DFT results

Formula	Space group	System	Functional	Remark	Result
Sr$_{3}$MoO$_{6}$	P2$_{1}$/c, No. 14	n-type carriers	HSE06 + SOC	-	maximum power factor divided by relaxation time at 300 K with a Seebeck coefficient magnitude of at least 100 μV/K 12 ×10¹⁰ W/(m K² s)
MgSb$_{4}$Te$_{7}$	P$\bar{3}$m1, No. 164	p-type carriers	r2SCAN + SOC	The undoped crystal's own electrons and holes change the coefficient by 10 μV/K or more up to 10¹⁸ per cm³ at 300 K, up to 10¹⁹ at 600 K and up to 10²⁰ at 900 K, and the second set's often at heavier doping and lower temperature too. Those values, of which some even have their sign reversed, hang on the gap, and on giving electrons and holes the same relaxation time. r2SCAN can close a real gap. HSE06 gives these bands a gap of 0.12 eV	maximum power factor divided by relaxation time at 300 K with a Seebeck coefficient magnitude of at least 100 μV/K 2.4 ×10¹⁰ W/(m K² s)
nevskite (BiSe)	P$\bar{3}$m1, No. 164	n-type carriers	r2SCAN + SOC	The undoped crystal's own electrons and holes change the coefficient by 10 μV/K or more up to 10²⁰ per cm³ at 300 K, up to 10²⁰ at 600 K and up to 10²⁰ at 900 K, and the second set's often at heavier doping and lower temperature too. Those values hang on the overlap, and on giving electrons and holes the same relaxation time. r2SCAN can close a real gap. HSE06 gives these bands no gap	peak τ-scaled power factor σS²/τ at 600 K 17 ×10¹⁰ W/(m K² s); peak τ-scaled power factor σS²/τ at 900 K 26 ×10¹⁰ W/(m K² s)
tetragonal LaNbO$_{4}$	-	n-type carriers	HSE06 + SOC	-	peak τ-scaled power factor σS²/τ at 300 K 21 ×10¹⁰ W/(m K² s); peak τ-scaled power factor σS²/τ at 600 K 38 ×10¹⁰ W/(m K² s); peak τ-scaled power factor σS²/τ at 900 K 41 ×10¹⁰ W/(m K² s)
Hg2GeSiAs4	I-4	holes	HSE06 + SOC	-	maximum power factor divided by relaxation time at 300 K with a Seebeck coefficient magnitude of at least 100 μV/K 4.6 ×10¹⁰ W/(m K² s); maximum power factor divided by relaxation time at 600 K with a Seebeck coefficient magnitude of at least 100 μV/K 23 ×10¹⁰ W/(m K² s)
Ba$_{2}$SrTe$_{3}$	P$\bar{3}$m1, No. 164	p-type carriers	r2SCAN + SOC	-	peak τ-scaled power factor σS²/τ at 600 K 17 ×10¹⁰ W/(m K² s); peak τ-scaled power factor σS²/τ at 900 K 29 ×10¹⁰ W/(m K² s)
Ti$_{3}$O$_{3}$N$_{2}$	Cm, No. 8	p-type carriers	HSE06 + SOC	-	peak τ-scaled power factor σS²/τ at 300 K 10 ×10¹⁰ W/(m K² s)
Ag$_{2}$In$_{2}$GeSe$_{6}$	Cc, No. 9	p-type carriers	HSE06 + SOC	-	peak τ-scaled power factor σS²/τ at 600 K 19 ×10¹⁰ W/(m K² s)